Computed values

At the HSE level, Au2Al2Sn (I4/mmm) shows a computed bandgap of 0.0 eV. According to r²SCAN, YIr4Zn8 (I4/mmm) has a plasma frequency of 4.77 eV, an RMS Fermi velocity of 6.76 ×10⁵ m/s, a figure of merit ρ_0λ of 15.7 ×10⁻¹⁶ Ω m², a minimum unscreened plasma frequency of 4.04 eV, a plasma frequency along the direction where it is highest of 5.09 eV and a resistivity–mean free path product along the best axis of 14.4 ×10⁻¹⁶ Ω m².